Computed values

compound, system, method, remark, "E(+3/+2) − EV, with EV of amorphous HfO2 [eV]"
"vacant O site with 2 N occupying 2 adjacent O sites, near the amorphous HfO2/amorphous SiO2 interface", "in the amorphous HfO2, 0.3 Å away from interface 1", DFT-r2SCAN, one site in one model; a metastable level in HSE06; involves a charge at which two N have bonded as N2 or its anion; a nearby site is lower; a lower state of another sort isn't counted; includes a wider rearrangement of the stack; its depth differs with its charge; the same calculation in HSE06 missed its lab check, 0.62